DFT results

K₃FeAs₂O₆ [P3̄m1, no. 164] by r2SCAN+U (remark: with a gain too small to trust) → spin-spiral period length 2π/q 7 Å, canting angle from collinear alignment of the spin spiral's closest spins that rotate relative to each other 60 deg, spin-spiral rotation angle per unit length 502 ° per nm
GdCuO2 [R-3m] by r2SCAN+U+rVV10 → spin-spiral period length 2π/q 11 Å, canting angle from collinear alignment of the spin spiral's closest spins that rotate relative to each other 61 deg, spin-spiral rotation angle per unit length 332 ° per nm